Calculated properties

* aqueous [WO(C2O4)(OH)(H2O)2], distorted octahedral, doublet, ligand bound by 2 carboxyl O; ligand, in any protonation state: oxalate: ωB97M-V/SMD//B3LYP-D4 with no outer waters intrinsic atomic orbital charge on W 1.92 e, intrinsic atomic orbital charge on the oxalate ligand -1.25 e, intrinsic atomic orbital charge on the hydroxide ligand -0.44 e, intrinsic atomic orbital charge on the oxo ligand -0.62 e, mean intrinsic atomic orbital charge per water ligand 0.20 e, intrinsic atomic orbital charge on the most positive H 0.458 e